- TiAl2 (Cmmm), V substituting for Al (site 1 of 3), 1 in 24: r2SCAN (remark: doubtful) total spin magnetic moment of the cell 1.187 μ_B
- BaCrSeO6 (No. 5), neutral vacant O site (Va_O) (site 3 of 3), 27-atom supercell: MS0 total spin magnetic moment of the cell 4 μ_B, largest local spin magnetic moment μ_spin 1.917 μ_B
- Mo2SnS6 (P3m1), neutral S vacancy (site 4 of 6), 36-atom cell: LDA total spin magnetic moment of the cell 0.001 μ_B, largest local spin magnetic moment μ_spin 0.000 μ_B
- CsCdN3O6 (No. 146), neutral N self-interstitial (N_i), 33-atom supercell: optB86b-vdW total spin magnetic moment of the cell 1 μ_B, largest local spin magnetic moment μ_spin 0.224 μ_B